When substitutional Pb on the Zn site in ZnInGaO$_4$ (R3m) is calculated with DD-RSH-CAM, the Pb–O nearest-neighbour bond length for charge +2 is 2.04 Å, the Pb off-site displacement, q = +2 is 0.03 Å, the Pb–O nearest-neighbour bond length for charge +1 is 2.15 Å, the Pb off-site displacement, q = +1 is 0.04 Å, the Pb–O nearest-neighbour bond length for charge 0 is 2.26 Å and the Pb off-site displacement, q = 0 is 0.12 Å.
When substitutional Pb on the Si site in Si$_2$ON$_2$ (Cmc2$_1$) is calculated with HSE06 (remark: this charge state isn't settled), the Pb–O nearest-neighbour bond length for charge 0 is 1.99 Å, the Pb off-site displacement, q = 0 is 0.21 Å, the Pb–O nearest-neighbour bond length for charge -2 is 2.13 Å, the Pb off-site displacement, q = -2 is 1.65 Å, the Pb–N nearest-neighbour bond length for charge -4 is 2.31 Å and the Pb off-site displacement, q = -4 is 1.65 Å.
We ran HSE06 on substitutional Pb on the La site in hexagonal La$_2$O$_3$ and found that its Pb–O nearest-neighbour bond length for charge +1 is 2.18 Å, its Pb off-site displacement, q = +1 is 0.25 Å, its Pb–O nearest-neighbour bond length for charge -1 is 2.40 Å and its Pb off-site displacement, q = -1 is 0.06 Å.
We ran DD-RSH-CAM on substitutional Pb on the Ti site in anatase TiO$_2$ (I4$_1$/amd) (remark: this charge state isn't settled) and found that its Pb–O nearest-neighbour bond length for charge +4 is 2.01 Å, its Pb off-site displacement, q = +4 is 0.20 Å, its Pb–O nearest-neighbour bond length for charge +3 is 2.01 Å, its Pb off-site displacement, q = +3 is 0.13 Å, its Pb–O nearest-neighbour bond length for charge +1 is 2.07 Å and its Pb off-site displacement, q = +1 is 0.00 Å.
We ran DD-RSH-CAM on substitutional Pb on the Si site in low quartz (SiO$_2$) and found that its Pb–O nearest-neighbour bond length for charge -2 is 2.12 Å and its Pb off-site displacement, q = -2 is 0.72 Å.
We ran DD-RSH-CAM on substitutional Pb on the Zn site in inverse spinel Zn$_2$SnO$_4$ (P4$_1$22) (Wyckoff 4c, CN = 4 (O), d$_{avg}$ = 1.99 Å) and found that its Pb–O nearest-neighbour bond length for charge +2 is 2.02 Å, its Pb off-site displacement, q = +2 is 0.02 Å, its Pb–O nearest-neighbour bond length for charge +1 is 2.14 Å, its Pb off-site displacement, q = +1 is 0.04 Å, its Pb–O nearest-neighbour bond length for charge 0 is 2.24 Å and its Pb off-site displacement, q = 0 is 0.04 Å.
We ran HSE06 on substitutional Pb on the Zr site in tetragonal ZrO$_2$ (remark: this charge state isn't settled) and found that its Pb–O nearest-neighbour bond length for charge +2 is 2.07 Å, its Pb off-site displacement, q = +2 is 0.05 Å, its Pb–O nearest-neighbour bond length for charge 0 is 2.09 Å, its Pb off-site displacement, q = 0 is 0.00 Å, its Pb–O nearest-neighbour bond length for charge -2 is 2.40 Å and its Pb off-site displacement, q = -2 is 0.00 Å.